Simulation summary

We ran r2SCAN on Ti6Ga3N2 in P63/mcm and found that its G is 51 GPa and its Young's modulus (Y) is 136 GPa.
We ran r2SCAN on PaNi2OsBe2 in Cmmm and found that its G is 89 GPa and its Young's modulus (Y) is 231 GPa.
When LuTc2GeC in Cmcm, orthorhombic is calculated with r2SCAN, the G is 74 GPa and the Young's modulus (Y) is 195 GPa.
We ran r2SCAN on Ca4Bi2O9 in P-3c1, trigonal and found that its G is 50 GPa and its Young's modulus (Y) is 131 GPa.
When CsBaZn[B(OH)4]F4 in I-4, tetragonal is calculated with r2SCAN, the G is 12 GPa and the Young's modulus (Y) is 32 GPa.
When indium monosulfide in Fm-3m, cubic is calculated with r²SCAN+rVV10, the G is 16 GPa and the Young's modulus (Y) is 44 GPa.
When TmNi2RuBe2 in Cmmm, orthorhombic is calculated with r2SCAN, the G is 82 GPa and the Young's modulus (Y) is 210 GPa.
We ran r2SCAN on Zn5Si2O8(O2) in C2221 and found that its G is 34 GPa and its Young's modulus (Y) is 93 GPa.
We ran r2SCAN on TaOs4Al3 in Pmma, orthorhombic and found that its G is 139 GPa and its Young's modulus (Y) is 355 GPa.
When LaReN2 in P4/mmm, tetragonal is calculated with r2SCAN, the G is 113 GPa and the Young's modulus (Y) is 285 GPa.
We ran r²SCAN+rVV10 on Hg7CdGa16O32 in P-43m and found that its G is 50 GPa and its Young's modulus (Y) is 137 GPa.
We ran r2SCAN on Ta7C3 in P63, hexagonal and found that its G is 100 GPa and its Young's modulus (Y) is 265 GPa.
We ran r2SCAN on Sc6In2N in Fm-3m and found that its G is 43 GPa and its Young's modulus (Y) is 110 GPa.
When Lu2Hf4Ga3N3 in Cmcm, orthorhombic is calculated with r2SCAN, the G is 89 GPa and the Young's modulus (Y) is 221 GPa.
We ran r2SCAN on TaVB3 in Cmcm, orthorhombic and found that its G is 224 GPa and its Young's modulus (Y) is 536 GPa.
When Nb2Be in I4/mcm is calculated with r2SCAN, the G is 91 GPa and the Young's modulus (Y) is 232 GPa.
When Ca3MgHf3ZrO12 in P1, triclinic is calculated with r2SCAN, the G is 93 GPa and the Young's modulus (Y) is 237 GPa.
We ran r2SCAN on Hf6NiAlSb in P-62c, hexagonal and found that its G is 77 GPa and its Young's modulus (Y) is 193 GPa.
When gadolinium nitride in Fm-3m, cubic is calculated with r²SCAN+rVV10, the G is 116 GPa and the Young's modulus (Y) is 282 GPa.
When InGeSbO6 in P321, trigonal is calculated with r²SCAN+rVV10, the G is 97 GPa and the Young's modulus (Y) is 252 GPa.
When TaRu4Al3 in P4/mmm, tetragonal is calculated with r2SCAN, the G is 126 GPa and the Young's modulus (Y) is 320 GPa.
We ran r2SCAN on InSnTe2 in P4/mmm, tetragonal and found that its G is 18 GPa and its Young's modulus (Y) is 48 GPa.
When WTe3O12 in R-3, rhombohedral is calculated with r²SCAN+rVV10, the G is 115 GPa and the Young's modulus (Y) is 265 GPa.
When ThHf6ZrO16 in P-42m is calculated with r2SCAN, the G is 32 GPa and the Young's modulus (Y) is 90 GPa.
We ran r2SCAN on CrB-type zirconium monosilicide and found that its G is 98 GPa and its Young's modulus (Y) is 242 GPa.
When Hf6ZrSnO16 in P-42m is calculated with r2SCAN, the G is 48 GPa and the Young's modulus (Y) is 133 GPa.
When Nb3MoB8 in P6/mmm, hexagonal is calculated with r2SCAN, the G is 194 GPa and the Young's modulus (Y) is 480 GPa.